[DD-PBE0 on HSE06 geometries] wurtzite AlN (P63mc), B on Al's site next to interstitial N, charge +1, spin 1, about Cs symmetry, nucleus: N with 1 N at 1.27 Å, 1 B at 1.62 Å and 1 Al at 2.02 Å, part of the defect and with the most spin (remark: the ground state is unsure; the sign means little, as η is near 1): CQ(¹⁴N) = 0.89 MHz
[r2SCAN on HSE06 geometries] h-BN (P63/mmc), B on N's site next to B on N's site, at the measured lattice, charge +1, spin 1/2, about Cs symmetry, nucleus: N with 3 B at 1.45 Å, 3.56 Å from the atom with the most spin, mean of 2 alike: CQ(¹⁴N) = 0.19 MHz, spin density integrated over the atom's Voronoi cell = 0.034 electrons
[r2SCAN on HSE06 geometries] c-In2O3, defect pair of a vacancy on the indium sublattice and nitrogen on the oxygen site, charge 0, spin 1, on the In site with 6 O at a mean 2.19 Å, about C1 symmetry, nucleus: N with 1 O at 1.24 Å and 2 In at 2.50 to 2.54 Å, part of the defect and with the most spin: CQ(¹⁴N) = 1.91 MHz, spin density integrated over the atom's Voronoi cell = 1.187 electrons
[r2SCAN on HSE06 geometries] 4H-SiC, defect pair of a nitrogen interstitial defect and chlorine on the carbon site, 4H polytype, charge -1, spin 1/2, on the hexagonal site of C, about Cs symmetry, nucleus: N with 3 Si at 1.77 to 1.85 Å, part of the defect, 4.09 Å from the atom with the most spin: CQ(¹⁴N) = -2.13 MHz, spin density integrated over the atom's Voronoi cell = 0.004 electrons
[HSE06] monoclinic HfO2 (P21/c), Sn on Hf's site next to interstitial N, charge 0, spin 1/2, about C1 symmetry, nucleus: N with 1 O at 1.32 Å, 1 Sn at 2.09 Å and 2 Hf at 2.25 to 2.41 Å, part of the defect and with the most spin (remark: the sign means little, as η is near 1): CQ(¹⁴N) = 3.92 MHz, EFG asymmetry parameter η = 0.96
[r2SCAN on HSE06 geometries] β-Si3N4, defect pair of titanium on the silicon site and carbon on the silicon site, charge -1, spin 1/2, about Cs symmetry, nucleus: N with 2 Si at 1.67 to 1.68 Å and 1 Ti at 1.93 Å, 1.93 Å from the atom with the most spin, mean of 2 alike: CQ(¹⁴N) = 1.27 MHz, spin density integrated over the atom's Voronoi cell = 0.005 electrons
[r2SCAN on HSE06 geometries] rutile SnO2, defect pair of nitrogen on the oxygen site and aluminum on the tin site, charge -1, spin 1/2, about C2v symmetry, nucleus: N with 1 Al at 2.03 Å and 2 Sn at 2.11 Å, part of the defect and with the most spin: CQ(¹⁴N) = 4.27 MHz, spin density integrated over the atom's Voronoi cell = 0.922 electrons
[DD-PBE0 on HSE06 geometries] wurtzite GaN, defect pair of zinc on the gallium site and iron on the gallium site, charge -1, spin 5/2, about Cs symmetry, nucleus: N with 2 Ga at 1.91 Å, 1 Fe at 1.92 Å and 1 Zn at 2.03 Å, 1.92 Å from the atom with the most spin (remark: the sign means little, as η is near 1): CQ(¹⁴N) = 0.72 MHz